{"compound": "ThCoSn", "space_group": "P6̄2m, #189", "method": "linear response in PBEsol", "λ": 0.17}